Q: What does RPBE on r2SCAN geometries give for Co migration by the vacancy mechanism in HfN (Fm-3m) (on N's site, paired with a vacancy of N) (remark: not checked against measurements)?
A: The solute-vacancy binding energy (positive if they attract) is 0.07 eV.